## Al4Ti2Zr (I4/mmm, No. 139)
PBEsol results
formation energy: -0.4 eV/atom